Calculated properties

We ran HSE06 on r2SCAN+rVV10 geometries on a dopant–vacancy pair (Y on the Hf site, O vacancy) at the head-to-tail 90° (011) domain wall in the Pca21 phase of Hf0.5Zr0.5O2 (a twin that exchanges b and c, by the operation (a,c,b), cations ordered in planes that alternate along a, charge +1, defect at (0, 0, 0) and (0.25, -0.25, -0.25) of the non-polar parent's cell, 3-fold O site, one defect per 75 Å² of wall) (remark: not checked against measurements; the periodic cell distorts the wall's potential step; uncorrected for its images' field, which can attract the wall) and found that its absolute energy difference between the two domains is 0.001 eV.